Simulation summary

## α-cristobalite SiO₂(101) at a hydroxyl coverage of 4.9 nm⁻² (one OH per silanol Si), reaction In-O-H* + ZrCl4 → In-O-ZrCl3* + HCl (next cycle's ligand exchange; following O-H* + InMe3 → O-InMe2* + CH4 and then O-InMe2* + H2O → O-InMe(OH)* + CH4 and then O-InMe(OH)* + H2O → O-In(OH)2* + CH4; the grafted In is bonded to one O and one OH of the surface), 1.63 nm² cell
transition-state theory on RPBE//r2SCAN+rVV10 results
remark: r2SCAN+rVV10 missed its lab check on barriers; a lower path may exist; the starting surface has a lower form
log10 surface reaction rate constant (s⁻¹, from the adsorbed state, 100 °C): 0.0
log10 surface reaction rate constant (s⁻¹, from the adsorbed state, 200 °C): 2.8
log10 surface reaction rate constant (s⁻¹, from the adsorbed state, 300 °C): 4.7
log10 surface reaction rate constant (s⁻¹, from the adsorbed state, 400 °C): 6.0

## LiF(100), ligand transfer F* + SiI(CH3)3 → I* + SiF(CH3)3, which hands I to a top Li atom (originally bonded to 5 F), 1.18 nm² cell
transition-state theory on r2SCAN+rVV10 results
remark: this method missed its lab check on barriers; the products lie above the transition state
log10 k_ads→TS (s⁻¹) at 150 °C, adsorbed state as reactant: -3.2
log10 k_ads→TS (s⁻¹) at 250 °C, adsorbed state as reactant: -0.2
log10 k_ads→TS (s⁻¹) at 350 °C, adsorbed state as reactant: 1.9

## (0001) surface of β-Si₃N₄ terminated by NH₂ (6.0 nm⁻²) and NH (6.0 nm⁻²), etch step (*N)2(*NH)Si(OH) + H2O(g) + H2O(g) → (*N)(*NH)Si(OH)2 + *NH + H2O(g) (H2O breaking the Si-N back bond (to *N), with a second H2O as the proton's relay), 1.50 nm² cell
transition-state theory on HSE06-D3(BJ)//r2SCAN+rVV10 with a ωB97M-V cluster correction results
remark: r2SCAN+rVV10 missed its lab check on barriers; a lower path may exist
log10 of the elementary-step rate constant in s⁻¹ from the adsorbed state at T = 25 °C: -24.4
log10 of the elementary-step rate constant in s⁻¹ from the adsorbed state at T = 250 °C: -9.0
log10 of the elementary-step rate constant in s⁻¹ from the adsorbed state at T = 600 °C: -0.8

## otherwise H-covered Ge(001)-2×1, reaction C3H7* → H* + C3H6(g) (β-hydride elimination; the group's β H atom goes to the Ge atom that bore the alkyl) at the two atoms of one dimer (Ge-C3H7 and Ge-H), 2.56 nm² cell
transition-state theory on HSE06-D3(BJ)//r2SCAN+rVV10 with a CCSD(T) cluster correction results
remark: not checked against measurements
log₁₀ of the first-order rate constant for barrier crossing at 300 °C, in s⁻¹: -17.0
log₁₀ of the first-order rate constant for barrier crossing at 400 °C, in s⁻¹: -12.4
log₁₀ of the first-order rate constant for barrier crossing at 500 °C, in s⁻¹: -9.0

## otherwise H-terminated Si(110), reaction C2H4(g) → C2H4* (addition to dangling bonds; one C atom bonds to each site) at two top atoms that face each other across a trough (bare Si and bare Si), 1.25 nm² cell
transition-state theory on rev-vdW-DF2//r2SCAN+rVV10 results
remark: r2SCAN+rVV10 missed its lab check on barriers; the saddle may be that of another motion
log10 k_ads→TS (k in s⁻¹) at 800 °C: 10.5
log10 k_ads→TS (k in s⁻¹) at 1000 °C: 10.8

## GaAs(110), with one OH on each top Ga and one H on each top As, reaction O-H* + ZnEt2 → O-ZnEt* + C2H6 (first ligand exchange), 1.35 nm² cell
transition-state theory on ωB97M-V//r2SCAN+rVV10 results
remark: r2SCAN+rVV10 missed its lab check on barriers
log10 k_ads→TS (k in s⁻¹) at 300 °C: 5.0
log10 k_ads→TS (k in s⁻¹) at 400 °C: 6.0

## Si0.5Ge0.5(100)-(2×1), with one H on each dimer atom, reaction Si-H* + AlCl3 → Si-AlCl2* + HCl (ligand exchange on a hydrogen-ended surface), 1.22 nm² cell
transition-state theory on ωB97M-V//r2SCAN+rVV10 results
remark: not checked against measurements; one random arrangement of the alloy; the products lie above the transition state
log10 k_ads→TS (k in s⁻¹) at 300 °C: -1.5
log10 k_ads→TS (k in s⁻¹) at 400 °C: 0.7

## GaN (0001̄) face covered with adsorbed hydrogen, reaction B(C2H5)3(g) + H* → B(C2H5)2* + C2H6(g) (exchange with a surface group; the molecule's C atom bonds to the surface group's H atom, and the rest of the molecule stays on the surface) at a surface N atom, H on three top atoms in four, 1.05 nm² cell
transition-state theory on ωB97M-V//r2SCAN+rVV10 results
remark: not checked against measurements
log10 k_ads→TS (k in s⁻¹) at 700 °C: 0.9
log10 k_ads→TS (k in s⁻¹) at 900 °C: 2.9
log10 k_ads→TS (k in s⁻¹) at 1100 °C: 4.3

## amorphous Al2O3 with 7.2 OH per nm², reaction O-H* + Si2Cl6 → O-Si(SiCl3)Cl2* + HCl (first ligand exchange; SiCl3 = trichlorosilyl), 1.11 nm² cell
transition-state theory on r2SCAN+rVV10 results
remark: this method missed its lab check on barriers; a higher saddle may lie on the way; one patch of a glass that a learned potential made; other bonds change too
log10 k_ads→TS (k in s⁻¹) at 100 °C: 11.2
log10 k_ads→TS (k in s⁻¹) at 200 °C: 11.5
log10 k_ads→TS (k in s⁻¹) at 300 °C: 11.7
log10 k_ads→TS (k in s⁻¹) at 400 °C: 11.9

## TiN(111) capped by a complete NH layer occupying the next N layer's sites, reaction N-H* + MgCp2 → N-Mg(C5H5)* + CpH (first ligand exchange), 0.93 nm² cell
transition-state theory on r2SCAN+rVV10 results
remark: this method missed its lab check on barriers
log₁₀ of the first-order rate constant for crossing the barrier from an intermediate, in s⁻¹, at 100 °C: 4.9
log₁₀ of the first-order rate constant for crossing the barrier from an intermediate, in s⁻¹, at 200 °C: 6.5
log₁₀ of the first-order rate constant for crossing the barrier from an intermediate, in s⁻¹, at 300 °C: 7.6
log₁₀ of the first-order rate constant for crossing the barrier from an intermediate, in s⁻¹, at 400 °C: 8.4